Formula; Case; Method; Remark; Migration barrier of the pair of substitutional Ti and a vacancy on Mo sites (along [-111]) [eV]; Migration barrier of the pair of substitutional Ti and a vacancy on Mo sites (along [1-12]) [eV]; Migration barrier of the Ti interstitial or interstitialcy (along [-111]) [eV]; Migration barrier of the Ti interstitial or interstitialcy (along [1-12]) [eV]
Ti interface diffusion at the Mo(110) ∥ β-Si3N4(0001) CSL interface; 15:2 coincidence cell, rotation angle 19.5°, Si3N4 strained by 3.6% and 1.5%; RPBE; "the same calculation in r2SCAN missed its lab check; an idealized interface"; 3.13; 3.13; 3.56; 3.42